DFT results

compound, case, functional, remark, Hf 5d AO contribution to the excess-electron MO (optimized anion) [%], C 2p AO contribution to the excess-electron MO (optimized anion) [%], Hf 6s AO contribution to the excess-electron MO (optimized anion) [%], added-electron orbital character not attributable to occupied free-atom shells (geometry-optimized anion) [%], rms radius of the added electron's orbital at the anion equilibrium geometry [angstrom]
gaseous Hf(MeCp)2, name: bis(methylcyclopentadienyl)hafnium, ωB97M-V//ωB97X-D3(BJ), more diffuse functions might bind the anion more, 63, 21, 6, 10, 2.3